With HSE06, we obtain for the (001) facet of orthorhombic yttrium orthoferrite (No. 62) (10.3 Å thick film) (remark: doubtful: the run may have ended in a false, metastable or unconverged electronic or spin state) an electron affinity of 2.97 eV.

Calculations on a sheet of orthorhombic SiP2 (Pnma) (1 layer) with LDA yield an electron affinity of 4.55 eV.

Calculations on the (10-10) facet of MgTiN2 (No. 166) (3.5 Å thick film) with r²SCAN yield an electron affinity of 3.02 eV.

With PBEsol, we obtain for a slab model of the (010) surface of Tl2Se5 (~12 Å thick, outermost Se replaced by S) an electron affinity of 4.67 eV.

With HSE06, we obtain for the (11-20) facet of V3PO7 (No. 160) (12.0 Å thick film) an electron affinity of 3.22 eV.

With r2SCAN+rVV10, we obtain for the (11-20) surface of NiCuF6 (R-3) (7.3 Å film) (remark: doubtful) an electron affinity of 8.73 eV.

Calculations on the (010) facet of Al2NP (No. 8) (3.5 Å thick film) with r²SCAN yield an electron affinity of 2.99 eV.

Calculations on the (110) facet of ZnO (zinc oxide) (No. 87) (11.6 Å thick film) with vdW-DF2 yield an electron affinity of 4.92 eV. Experimentally, ZnO (phase not stated) has an electron affinity of 4.1 eV (from conduction band level).

With r2SCAN+D3(BJ), we obtain for a freestanding sheet of ordered WSe1.5Te0.5 (No. 10) (2 layers thick) an electron affinity of 3.43 eV.

Calculations on the (11-20) facet of K4HgP2 (No. 166) (8.4 Å thick film) with r²SCAN yield an electron affinity of 2.16 eV.

Calculations on the (11-20) facet of BeHgS2 (No. 160) (7.5 Å thick film) with PBEsol yield an electron affinity of 4.26 eV.

With optB88-vdW, we obtain for a slab model of the (110) surface of Cs2NaScH6 (~9 Å thick, outermost H replaced by F) an electron affinity of 2.54 eV.

Calculations on the (11-20) surface of CsRbO (R3m) (8.2 Å film) with MGGAC yield an electron affinity of 0.72 eV.

With HISS, we obtain for the (010) facet of InGaPAs (No. 25) (10.2 Å thick film) an electron affinity of 3.98 eV.

With r²SCAN, we obtain for the (010) facet of Y2CoMnO6 (No. 14) (5.6 Å thick film) an electron affinity of 4.71 eV.

Calculations on a sheet of Sn2PtS6 (C2/m) (2 layers) with HSE12 yield an electron affinity of 4.45 eV.

With HSE06, we obtain for the (11-20) facet of Ba2SnTe3 (No. 164) (9.5 Å thick film) an electron affinity of 2.27 eV.

With r²SCAN, we obtain for the (010) surface of Cu2CdGeSTe3 (Cm) (4.2 Å film) an electron affinity of 4.17 eV.

With HSE06, we obtain for the (111) facet of vacancy-ordered double perovskite rubidium hafnium chloride (No. 225) (11.7 Å thick film) an electron affinity of 2.23 eV.

With HSE06+D3(BJ), we obtain for a sheet of Sb4SeTe5 (P2/m) (2 layers) an electron affinity of 4.28 eV.

Calculations on the (100) facet of ordered Hg0.75Zn0.25Se (No. 121) (6.0 Å thick film) with r²SCAN yield an electron affinity of 4.68 eV.

Calculations on the (11-20) surface of CdSnS2 (P63mc) (4.0 Å film) with LDA yield an electron affinity of 3.59 eV.

Calculations on a freestanding sheet of GeO (germanium monoxide) (No. 31) (4 layers thick) with TASK yield an electron affinity of 3.06 eV.

Calculations on the (010) surface of InGaAlP3 (Cc) (17.8 Å film) with WC yield an electron affinity of 3.98 eV.